DFT results

[DFT (PBEsol)] trigonal GaAl2As3 in #156: bulk modulus B_0 = 71 GPa